Calculations on Mo<sub>3</sub>Re<sub>3</sub>Tc<sub>2</sub>Zr<sub>4</sub> in No. 166 with r2SCAN yield a magnetic moment of 0.00 μB/atom.